compound; system; functional; E_HOMO (slab, vs. vacuum, before reaction) [eV]; pre-reaction slab LUMO (vs. vacuum) [eV]; Δμz per cell at the TS relative to the surface before reaction (z along the outward normal) [e Å]
α-cristobalite SiO₂(101) slab with 4.9 single Si–OH groups per square nanometer of surface; "reaction Si-O-H* + AlMe3 → Si-O-AlMe2* + CH4 (next cycle's ligand exchange; following O-H* + SiCl4 → O-SiCl3* + HCl and then O-SiCl3* + H2O → O-SiCl2(OH)* + HCl and then O-SiCl2(OH)* + H2O → O-SiCl(OH)2* + HCl and then O-SiCl(OH)2* + H2O → O-Si(OH)3* + HCl; the grafted Si is bonded to one O of the surface), simulation cell of area 1.63 nm²"; r²SCAN+rVV10; -7.95; -1.39; 0.01